## reduced-density amorphous InGaZnO4 (ρ = 4.75 g cm⁻³), O atom (bonded to 2 In and 1 Ga; 2.94 Å from the defect) at an O vacancy (charge 0; the missing O was bonded to 2 Ga and 1 Zn; nearest metals Zn at 1.3 Å, Ga at 1.6 Å, Ga at 1.7 Å, Ga at 3.5 Å and In at 3.8 Å)
r²SCAN results
remark: such values missed their lab check; a learned potential made the glass
¹⁷O quadrupole coupling C_Q (eQV_zz/h): 4.79 MHz
quadrupolar asymmetry parameter ηQ: 0.77

## amorphous phase of In-Ga-Zn-O with 2:1:2 cation stoichiometry, O atom (bonded to 1 In, 1 Ga and 1 Zn; 2.60 Å from the defect) at interstitial H (charge -1; as a hydroxyl; nearest metals Zn at 2.6 Å, In at 2.7 Å, In at 2.7 Å, Zn at 2.9 Å and In at 2.9 Å)
HSE06 on r²SCAN geometries results
remark: such values missed their lab check; a learned potential made the glass; it may ionize in a larger cell; metals trap two of the electrons, and in HSE06 such forms are almost never as stable as charge +1
¹⁷O quadrupole coupling C_Q (eQV_zz/h): 4.94 MHz

## glassy In2O3, O atom (bonded to 4 In at 2.08 to 2.21 Å), non-defective cell, melt-quench realization 2
r²SCAN results
remark: such values missed their lab check; a learned potential made the glass
¹⁷O quadrupole coupling C_Q (eQV_zz/h): 2.94 MHz
quadrupolar asymmetry parameter ηQ: 0.36

## amorphous phase of In-Ga-Zn-O with 1:3:2 cation stoichiometry, O atom (bonded to 1 Ga and 2 Zn at 1.81 to 1.94 Å), non-defective cell, melt-quench realization 3
r²SCAN with semicore states results
remark: such values missed their lab check; a learned potential made the glass
¹⁷O quadrupole coupling C_Q (eQV_zz/h): 5.02 MHz

## amorphous In-Zn oxide (In:Zn = 1:5), O atom (bonded to 2 In and 2 Zn at 2.05 to 2.26 Å), defect-free, quenched sample 2
r²SCAN with semicore states results
remark: such values missed their lab check; a learned potential made the glass
¹⁷O quadrupole coupling C_Q (eQV_zz/h): 2.95 MHz

## glassy Ga2O3, O atom (neighbours Ga at 1.84 Å (which has 4 O), Ga at 1.88 Å (5 O), Ga at 1.95 Å (3 O); 3.14 Å from the defect) at an O vacancy holding one H (charge -1; as H on metal; the missing O was bonded to 3 Ga; nearest metals Ga at 1.6 Å, Ga at 1.6 Å, Ga at 2.1 Å, Ga at 3.3 Å and Ga at 3.4 Å)
HSE06 on r²SCAN geometries results
remark: such values missed their lab check; a learned potential made the glass; metals trap two of the electrons, and in HSE06 such forms are almost never as stable as charge +1
¹⁷O quadrupole coupling C_Q (eQV_zz/h): 5.80 MHz
quadrupolar asymmetry parameter ηQ: 0.54

## amorphous phase of In-Ga-Zn-O with 1:2:1 cation stoichiometry, O atom (bonded to 2 In and 2 Zn; 3.88 Å from the defect) at interstitial H (charge -1; as a hydroxyl; nearest metals Ga at 2.3 Å, In at 2.5 Å, Ga at 2.6 Å, In at 2.8 Å and Ga at 2.9 Å)
LAK on r²SCAN geometries results
remark: such values missed their lab check; a learned potential made the glass; it may ionize in a larger cell; metals trap two of the electrons, and in HSE06 such forms are almost never as stable as charge +1; includes a lasting rearrangement of the glass
¹⁷O quadrupole coupling C_Q (eQV_zz/h): 1.66 MHz

## amorphous oxide of In and Ga in the atomic ratio 1:1, O atom (bonded to 3 In and 1 Ga at 2.14 to 2.25 Å), non-defective cell, melt-quench realization 3
LAK on r²SCAN geometries results
remark: such values missed their lab check; a learned potential made the glass
¹⁷O quadrupole coupling C_Q (eQV_zz/h): 1.67 MHz

## amorphous oxide of In and Zn in the atomic ratio 5:1, O atom (bonded to 3 In and 1 Zn at 2.03 to 2.21 Å), non-defective cell, melt-quench realization 2
r²SCAN results
remark: such values missed their lab check; a learned potential made the glass
¹⁷O quadrupole coupling C_Q (eQV_zz/h): -1.68 MHz
quadrupolar asymmetry parameter ηQ: 0.61

## amorphous In-Ga-Zn oxide (In:Ga:Zn = 1:4:1), O atom (bonded to 2 Ga and 1 Zn; 2.90 Å from the defect) at interstitial H (charge +1; as a hydroxyl; nearest metals Ga at 2.4 Å, Ga at 2.6 Å, In at 2.6 Å, Ga at 2.8 Å and Ga at 2.9 Å)
HSE06 on r²SCAN geometries results
remark: such values missed their lab check; a learned potential made the glass; includes a lasting rearrangement of the glass
¹⁷O quadrupole coupling C_Q (eQV_zz/h): 4.75 MHz

## amorphous In-Zn oxide (In:Zn = 1:3), O atom (bonded to 2 In and 2 Zn; 3.17 Å from the defect) at an O vacancy holding one H (charge -1; as H on metal; the missing O was bonded to 1 In and 3 Zn; nearest metals Zn at 1.5 Å, Zn at 2.0 Å, Zn at 2.1 Å, In at 2.1 Å and In at 3.5 Å)
r²SCAN results
remark: such values missed their lab check; a learned potential made the glass; it may ionize in a larger cell; metals trap two of the electrons, and in HSE06 such forms are almost never as stable as charge +1; the sign means little, as η is near 1
¹⁷O quadrupole coupling C_Q (eQV_zz/h): 2.27 MHz
quadrupolar asymmetry parameter ηQ: 0.95

## amorphous oxide of In and Zn in the atomic ratio 1:1, O atom (bonded to 3 In and 1 Zn; 2.74 Å from the defect) at interstitial H (charge +1; as a hydroxyl; nearest metals Zn at 2.2 Å, Zn at 2.4 Å, Zn at 2.5 Å, In at 2.6 Å and In at 2.7 Å)
LAK on r²SCAN geometries results
remark: such values missed their lab check; a learned potential made the glass; includes a lasting rearrangement of the glass
¹⁷O quadrupole coupling C_Q (eQV_zz/h): 1.90 MHz